Relaxed structures from a DFT study of P on As's site at the As core of the 30° Shockley partial in GaAs (F-43m)

They can include metastable forms and reference structures, such as a clean host or a free molecule. Learned potentials proposed many of the starting structures, and made any amorphous part.

The defect in the dipole's cell (As287Ga288P), relaxed in r2SCAN:
576
Lattice="21.4436 -19.6645 0.9696 20.3312 19.6645 -0.8532 0 0 16.0337" pbc="T T T"
As 12.495 9.408 -0.36
Ga 28.731 10.236 -0.287
As 17.194 6.13 -0.183
As 24.154 6.124 -0.152
Ga 19.515 6.94 -0.151
Ga 26.46 6.941 -0.206
As 19.489 9.393 -0.164
As 26.433 9.395 -0.21
Ga 14.83 10.216 -0.233
Ga 21.806 10.206 -0.158
As 14.857 12.677 -0.206
Ga 24.116 13.476 -0.15
As 21.913 2.851 -0.072
Ga 17.257 3.677 -0.118
Ga 24.218 3.671 -0.098
As 21.806 12.661 -0.123
Ga 17.189 13.488 -0.132
As 24.141 15.93 -0.076
Ga 22.024 0.399 0.045
As 17.254 15.944 -0.046
Ga 19.585 16.778 -0.02
As 12.959 -0.478 0.143
Ga 15.204 0.402 0.053
Ga 26.86 -2.858 0.237
Ga 12.925 -2.948 0.293
As 29.295 -6.936 0.401
As 31.644 -3.584 0.395
Ga 10.73 -6.227 0.47
Ga 31.624 -6.066 0.495
P 10.75 -3.884 0.473
As 8.405 -6.992 0.596
Ga 6.105 -2.906 0.72
Ga 34.001 -2.806 0.861
As 6.143 -0.431 0.859
Ga 3.906 0.442 0.967
As 41.226 -0.423 1.099
Ga 38.936 0.412 1.16
As 4.222 2.884 1.204
As 34.163 -0.364 1.279
Ga 6.584 3.684 1.267
As 6.638 6.142 1.369
Ga 34.489 3.749 1.505
As 34.525 6.192 1.535
Ga 8.982 6.93 1.557
Ga 11.329 10.255 1.617
As 11.427 2.806 1.683
As 32.19 2.996 1.674
As 13.689 6.13 1.721
Ga 29.908 6.998 1.671
As 29.891 9.438 1.693
As 9.589 -0.636 1.76
Ga 13.742 3.673 1.798
Ga 27.679 3.679 1.849
As 27.622 6.136 1.789
Ga 16.018 6.946 1.805
As 16.001 9.402 1.785
As 22.963 9.389 1.842
Ga 18.327 10.213 1.838
Ga 25.272 10.202 1.803
As 25.265 12.652 1.834
As 18.431 2.856 1.91
As 25.382 2.856 1.91
Ga 20.744 3.67 1.92
As 20.68 6.122 1.861
Ga 22.993 6.936 1.852
As 18.341 12.67 1.875
Ga 20.661 13.487 1.893
As 23.218 -0.42 2.048
As 30.043 -0.408 1.954
Ga 25.519 0.402 2.009
As 20.713 15.943 1.977
Ga 23.029 16.774 1.958
As 16.273 -0.417 2.114
Ga 11.766 0.392 2.075
Ga 18.572 0.407 2.069
As 18.731 -16.788 2.208
Ga 21.042 -15.957 2.175
As 21.04 -3.686 2.19
Ga 16.395 -2.869 2.211
Ga 23.353 -2.871 2.192
As 21.106 -13.502 2.251
Ga 16.498 -12.668 2.311
Ga 23.426 -12.684 2.261
As 16.501 -10.218 2.335
As 23.449 -10.228 2.289
Ga 18.81 -9.405 2.291
Ga 25.774 -9.414 2.333
As 18.788 -6.953 2.274
As 25.767 -6.957 2.306
Ga 21.1 -6.138 2.257
As 14.099 -3.707 2.301
As 28.052 -3.678 2.284
Ga 30.373 -2.821 2.321
Ga 14.153 -6.159 2.355
Ga 28.093 -6.134 2.378
Ga 9.589 -3.037 2.361
Ga 32.17 0.655 2.376
As 30.45 -10.258 2.484
Ga 11.871 -9.428 2.459
As 11.854 -6.981 2.484
As 32.794 -6.933 2.535
Ga 7.235 -6.201 2.612
As 7.272 -3.758 2.66
Ga 7.499 0.405 2.746
Ga 35.136 -6.148 2.757
As 35.192 -3.691 2.843
Ga 37.548 -2.889 2.937
As 2.835 -0.425 2.975
Ga 0.551 0.421 3.036
As 37.791 -0.435 3.146
Ga 35.508 0.368 3.243
As 7.8 2.822 3.258
As 35.616 2.858 3.459
Ga 10.171 3.586 3.609
As 10.165 6.072 3.594
Ga 33.377 6.996 3.557
As 12.495 9.407 3.649
Ga 31.083 3.848 3.689
As 31.05 6.263 3.678
Ga 12.493 6.932 3.699
Ga 28.736 10.224 3.719
As 14.926 2.854 3.846
As 28.841 2.861 3.841
As 17.19 6.126 3.826
Ga 26.465 6.947 3.799
As 19.491 9.394 3.844
As 26.432 9.399 3.797
Ga 14.828 10.222 3.776
As 14.848 12.684 3.806
As 21.916 2.853 3.933
Ga 17.253 3.672 3.895
Ga 24.219 3.67 3.908
As 24.159 6.124 3.854
Ga 19.513 6.939 3.858
Ga 21.809 10.21 3.85
As 21.819 12.667 3.884
Ga 17.18 13.489 3.882
Ga 24.133 13.487 3.856
As 24.191 15.946 3.926
Ga 22.059 0.402 4.042
Ga 28.913 0.38 3.979
As 17.236 15.945 3.974
Ga 19.565 16.776 3.995
As 19.764 -0.418 4.063
As 26.627 -0.422 4.057
Ga 15.055 0.41 4.088
As 22.185 -16.782 4.173
Ga 17.578 -15.963 4.23
Ga 24.514 -15.953 4.184
As 17.568 -3.689 4.213
As 24.529 -3.692 4.22
Ga 19.872 -2.869 4.183
As 12.732 -0.437 4.199
As 17.639 -13.504 4.298
As 24.584 -13.498 4.269
Ga 19.949 -12.683 4.264
Ga 26.917 -12.685 4.332
As 19.965 -10.226 4.292
Ga 22.281 -9.411 4.29
As 15.327 -6.963 4.341
As 22.265 -6.956 4.271
Ga 17.63 -6.141 4.279
Ga 24.585 -6.145 4.295
Ga 12.939 -2.887 4.302
Ga 26.847 -2.866 4.253
As 13.045 -10.231 4.432
As 26.951 -10.224 4.351
Ga 15.348 -9.411 4.35
As 29.299 -6.933 4.409
As 31.66 -3.582 4.4
Ga 29.285 -9.406 4.46
Ga 10.673 -6.143 4.487
Ga 31.63 -6.065 4.501
As 10.637 -3.666 4.485
As 8.385 -6.993 4.602
Ga 6.183 -2.904 4.715
As 6.419 -0.44 4.817
Ga 34.041 -2.843 4.854
Ga 4.092 0.416 4.937
Ga 32.256 0.651 4.86
As 41.154 -0.424 5.129
Ga 38.866 0.416 5.202
As 4.251 2.873 5.201
As 34.38 -0.43 5.274
Ga 6.599 3.675 5.259
As 6.648 6.137 5.365
Ga 34.51 3.756 5.483
As 34.532 6.197 5.542
As 32.228 2.976 5.637
Ga 8.988 6.931 5.558
Ga 11.329 10.258 5.625
As 11.386 2.786 5.714
As 13.678 6.115 5.735
Ga 29.902 7.005 5.709
As 29.889 9.442 5.714
Ga 13.724 3.651 5.816
Ga 27.67 3.682 5.828
As 27.617 6.138 5.798
Ga 16.01 6.937 5.814
As 15.999 9.396 5.79
As 22.961 9.386 5.85
Ga 18.326 10.209 5.845
Ga 25.27 10.196 5.813
As 25.258 12.646 5.849
As 30.243 -0.351 5.948
As 18.438 2.857 5.916
As 25.374 2.854 5.919
Ga 20.749 3.671 5.927
As 20.682 6.123 5.868
Ga 22.994 6.934 5.857
As 18.345 12.665 5.878
Ga 20.665 13.487 5.896
Ga 23.04 16.78 5.948
Ga 18.593 0.408 6.041
Ga 25.481 0.401 6.047
As 20.723 15.943 5.973
As 16.302 -0.421 6.061
As 23.191 -0.423 6.075
As 18.716 -16.786 6.221
Ga 21.032 -15.955 6.187
As 21.035 -3.687 6.203
Ga 16.409 -2.873 6.21
Ga 23.347 -2.874 6.203
As 21.101 -13.499 6.261
Ga 16.503 -12.665 6.318
Ga 23.421 -12.676 6.271
As 16.502 -10.216 6.347
As 23.45 -10.221 6.298
Ga 18.811 -9.404 6.302
Ga 25.777 -9.406 6.343
As 18.786 -6.951 6.288
As 25.775 -6.948 6.314
Ga 14.161 -6.162 6.347
Ga 21.098 -6.139 6.269
As 14.118 -3.709 6.287
As 28.075 -3.659 6.289
Ga 30.401 -2.783 6.319
Ga 11.626 0.385 6.272
Ga 11.876 -9.443 6.44
As 11.864 -7.002 6.437
Ga 28.104 -6.121 6.384
As 30.452 -10.258 6.49
As 32.791 -6.931 6.546
Ga 7.229 -6.215 6.632
Ga 9.524 -3.008 6.617
As 7.228 -3.775 6.714
Ga 35.131 -6.145 6.777
As 35.177 -3.687 6.879
As 2.874 -0.417 6.913
Ga 7.353 0.435 6.947
Ga 37.528 -2.876 6.958
Ga 0.583 0.421 6.991
As 37.707 -0.416 7.202
As 9.518 -0.616 7.254
Ga 35.411 0.447 7.334
As 7.759 2.854 7.288
As 35.599 2.905 7.48
Ga 10.149 3.605 7.631
As 10.156 6.084 7.606
Ga 33.371 6.996 7.567
Ga 31.085 3.728 7.675
As 31.069 6.181 7.677
Ga 12.489 6.936 7.708
As 12.495 9.409 7.657
Ga 28.723 10.223 7.73
As 28.813 2.884 7.839
As 17.196 6.134 7.833
Ga 26.457 6.935 7.811
As 26.426 9.387 7.807
Ga 14.831 10.217 7.784
As 14.857 12.678 7.811
Ga 28.999 0.44 7.912
As 14.948 2.854 7.852
As 21.912 2.851 7.945
Ga 17.261 3.683 7.899
Ga 24.218 3.669 7.919
As 24.151 6.121 7.864
Ga 19.517 6.942 7.866
As 19.49 9.395 7.853
Ga 21.806 10.207 7.859
As 21.807 12.662 7.894
Ga 17.189 13.489 7.885
Ga 24.117 13.477 7.866
As 24.142 15.931 7.941
As 26.699 -0.41 8.033
As 17.256 15.945 7.97
Ga 19.588 16.778 7.997
As 19.722 -0.416 8.082
Ga 15.215 0.415 8.07
Ga 22.024 0.398 8.062
As 22.194 -16.783 8.172
Ga 17.578 -15.957 8.247
Ga 24.522 -15.955 8.181
As 17.559 -3.685 8.229
As 24.538 -3.684 8.226
Ga 19.864 -2.867 8.195
As 12.97 -0.456 8.159
As 17.637 -13.5 8.31
As 24.588 -13.5 8.268
Ga 19.948 -12.681 8.275
Ga 26.922 -12.695 8.333
As 19.968 -10.225 8.301
Ga 22.284 -9.408 8.3
As 22.27 -6.953 8.279
Ga 17.618 -6.139 8.29
Ga 24.591 -6.139 8.302
Ga 12.987 -2.917 8.305
Ga 26.859 -2.858 8.253
As 13.027 -10.219 8.446
As 26.952 -10.231 8.357
Ga 15.337 -9.411 8.361
As 15.312 -6.959 8.353
As 29.295 -6.935 8.418
As 31.643 -3.584 8.411
Ga 29.284 -9.41 8.467
Ga 10.729 -6.304 8.486
Ga 31.624 -6.066 8.512
As 10.757 -3.895 8.492
As 8.392 -7.008 8.612
Ga 6.104 -2.9 8.736
Ga 34 -2.806 8.878
As 6.142 -0.426 8.876
Ga 3.904 0.443 8.983
As 41.227 -0.423 9.116
Ga 38.936 0.413 9.177
As 4.221 2.885 9.22
As 34.163 -0.363 9.295
Ga 6.582 3.688 9.283
As 6.637 6.145 9.386
Ga 34.488 3.751 9.523
As 34.524 6.194 9.554
Ga 8.982 6.931 9.574
Ga 11.329 10.256 9.634
As 11.428 2.81 9.7
As 32.189 2.996 9.691
As 13.69 6.132 9.738
Ga 29.908 6.996 9.688
As 29.891 9.435 9.71
As 9.584 -0.623 9.781
Ga 13.743 3.676 9.815
As 27.622 6.134 9.807
Ga 16.018 6.947 9.823
As 16.002 9.403 9.802
Ga 25.271 10.201 9.82
As 18.433 2.857 9.927
As 25.381 2.855 9.927
Ga 20.745 3.671 9.937
Ga 27.679 3.677 9.866
As 20.68 6.123 9.879
Ga 22.993 6.936 9.869
As 22.962 9.389 9.859
Ga 18.328 10.214 9.855
As 18.342 12.67 9.891
As 25.264 12.652 9.851
Ga 20.662 13.488 9.91
As 30.043 -0.408 9.971
Ga 25.519 0.402 10.026
As 20.716 15.943 9.995
Ga 23.033 16.774 9.977
As 16.276 -0.415 10.131
As 23.217 -0.421 10.065
Ga 11.766 0.396 10.092
Ga 18.575 0.408 10.086
As 18.73 -16.788 10.225
Ga 21.042 -15.957 10.192
As 21.039 -3.685 10.209
Ga 16.407 -2.868 10.234
Ga 23.353 -2.871 10.209
As 21.106 -13.502 10.268
Ga 16.497 -12.668 10.329
Ga 23.426 -12.684 10.278
As 23.449 -10.227 10.306
Ga 18.81 -9.405 10.308
Ga 25.774 -9.414 10.349
As 18.788 -6.952 10.292
As 25.767 -6.957 10.323
Ga 21.1 -6.138 10.275
As 14.115 -3.704 10.325
As 28.051 -3.678 10.301
Ga 30.372 -2.82 10.337
As 16.5 -10.218 10.353
Ga 14.155 -6.158 10.369
Ga 28.093 -6.134 10.395
Ga 9.558 -3.01 10.431
Ga 32.17 0.656 10.393
As 30.45 -10.257 10.501
Ga 11.875 -9.439 10.484
As 11.861 -6.997 10.512
As 32.794 -6.933 10.552
Ga 7.235 -6.202 10.632
As 7.254 -3.758 10.686
Ga 35.136 -6.148 10.774
Ga 7.497 0.414 10.763
As 35.192 -3.69 10.859
Ga 37.549 -2.888 10.953
As 2.836 -0.425 10.993
Ga 0.551 0.42 11.053
As 37.791 -0.435 11.163
Ga 35.508 0.368 11.26
As 7.797 2.828 11.276
As 35.616 2.858 11.476
Ga 10.17 3.587 11.626
As 10.164 6.072 11.611
Ga 33.377 6.996 11.58
Ga 31.083 3.848 11.706
As 31.049 6.263 11.697
Ga 12.493 6.932 11.717
As 12.495 9.407 11.666
Ga 28.736 10.224 11.734
As 17.19 6.126 11.843
Ga 26.465 6.947 11.816
As 26.432 9.399 11.814
Ga 14.828 10.222 11.794
As 14.848 12.684 11.823
As 14.926 2.854 11.863
As 28.841 2.861 11.858
Ga 17.253 3.671 11.912
Ga 24.219 3.67 11.925
As 24.159 6.124 11.871
Ga 19.513 6.939 11.875
As 19.491 9.394 11.861
Ga 21.809 10.21 11.868
As 21.819 12.667 11.901
Ga 17.181 13.489 11.898
Ga 24.133 13.487 11.874
As 24.192 15.946 11.95
Ga 28.913 0.38 11.996
As 21.916 2.853 11.951
As 17.236 15.945 11.991
Ga 19.565 16.775 12.011
As 19.764 -0.418 12.081
As 26.627 -0.422 12.074
Ga 15.055 0.409 12.104
Ga 22.059 0.402 12.06
As 22.185 -16.783 12.19
Ga 17.578 -15.963 12.247
Ga 24.514 -15.952 12.201
As 17.569 -3.689 12.239
As 24.529 -3.692 12.237
Ga 19.873 -2.869 12.204
As 12.731 -0.438 12.215
As 17.639 -13.504 12.315
As 24.584 -13.498 12.286
Ga 19.949 -12.683 12.281
Ga 26.917 -12.685 12.349
As 19.965 -10.226 12.309
Ga 22.281 -9.411 12.306
As 22.265 -6.956 12.288
Ga 17.629 -6.141 12.298
Ga 24.585 -6.145 12.312
Ga 12.938 -2.888 12.318
Ga 26.848 -2.866 12.27
As 26.951 -10.223 12.368
Ga 15.347 -9.41 12.369
As 15.326 -6.962 12.358
As 29.299 -6.933 12.425
As 31.66 -3.582 12.416
As 13.045 -10.231 12.46
Ga 29.285 -9.406 12.477
Ga 10.673 -6.141 12.504
Ga 31.63 -6.065 12.517
As 10.636 -3.664 12.531
As 8.385 -6.993 12.621
Ga 6.184 -2.903 12.744
As 6.42 -0.439 12.834
Ga 34.041 -2.844 12.87
Ga 32.256 0.65 12.877
Ga 4.093 0.416 12.955
As 41.155 -0.424 13.146
Ga 38.867 0.416 13.219
As 4.251 2.873 13.219
As 34.38 -0.43 13.291
Ga 6.599 3.675 13.278
As 6.648 6.137 13.383
Ga 34.51 3.755 13.501
As 34.534 6.196 13.561
Ga 8.987 6.93 13.575
Ga 11.329 10.257 13.642
As 11.384 2.782 13.732
As 32.228 2.976 13.654
Ga 29.903 7.008 13.727
As 29.889 9.445 13.731
Ga 13.722 3.648 13.833
Ga 27.67 3.684 13.845
As 13.677 6.112 13.752
As 27.617 6.14 13.815
Ga 16.009 6.935 13.831
As 15.998 9.395 13.808
Ga 25.271 10.197 13.83
As 18.437 2.856 13.933
As 25.375 2.856 13.936
Ga 20.748 3.67 13.944
As 20.682 6.122 13.885
Ga 22.994 6.934 13.875
As 22.961 9.386 13.867
Ga 18.325 10.208 13.862
As 25.258 12.646 13.866
As 18.344 12.664 13.895
Ga 20.664 13.486 13.913
As 30.243 -0.351 13.965
As 20.721 15.943 13.991
Ga 23.037 16.78 13.968
As 16.298 -0.423 14.078
As 23.191 -0.423 14.092
Ga 18.591 0.406 14.059
Ga 25.482 0.402 14.064
As 18.716 -16.786 14.238
Ga 21.032 -15.955 14.204
As 21.037 -3.687 14.222
Ga 16.397 -2.874 14.233
Ga 23.349 -2.873 14.221
As 21.102 -13.5 14.278
Ga 16.503 -12.665 14.335
Ga 23.421 -12.676 14.288
As 23.45 -10.221 14.314
Ga 18.811 -9.404 14.319
As 18.786 -6.952 14.305
As 25.776 -6.948 14.331
Ga 21.098 -6.14 14.287
As 14.101 -3.71 14.313
As 28.075 -3.659 14.306
Ga 30.401 -2.783 14.336
Ga 11.626 0.38 14.29
As 16.503 -10.216 14.365
Ga 25.777 -9.407 14.36
Ga 14.158 -6.16 14.362
Ga 28.104 -6.12 14.401
As 30.451 -10.258 14.507
Ga 11.872 -9.429 14.466
As 11.858 -6.984 14.465
As 32.791 -6.931 14.563
Ga 7.228 -6.216 14.652
As 7.242 -3.777 14.738
Ga 9.552 -3.033 14.686
Ga 35.131 -6.146 14.794
As 35.176 -3.687 14.895
As 2.874 -0.417 14.931
Ga 37.528 -2.877 14.975
Ga 0.583 0.421 15.009
Ga 7.355 0.426 14.964
As 37.707 -0.417 15.219
As 9.521 -0.628 15.276
As 7.761 2.847 15.305
Ga 35.412 0.445 15.351
As 35.6 2.903 15.497
Ga 10.149 3.603 15.649
As 10.155 6.082 15.622
Ga 33.371 6.997 15.583
Ga 31.085 3.729 15.691
As 31.069 6.182 15.694
Ga 12.489 6.934 15.725
Ga 29 0.441 15.929
As 14.943 2.844 15.869
As 28.813 2.886 15.856
As 26.699 -0.41 16.05
As 19.722 -0.416 16.099
As 22.194 -16.783 16.189
Ga 24.523 -15.955 16.199
As 17.556 -3.686 16.245
As 24.54 -3.684 16.243
Ga 19.862 -2.867 16.212
Ga 17.579 -15.958 16.264
As 17.638 -13.5 16.327
As 24.588 -13.5 16.285
Ga 19.949 -12.682 16.292
As 19.969 -10.225 16.318
Ga 22.285 -9.408 16.316
As 22.271 -6.954 16.296
Ga 17.617 -6.14 16.307
Ga 24.592 -6.139 16.319
Ga 26.923 -12.696 16.351
As 26.952 -10.231 16.374
Ga 15.337 -9.409 16.377
As 15.31 -6.957 16.369
As 13.028 -10.216 16.463
Ga 29.284 -9.41 16.484
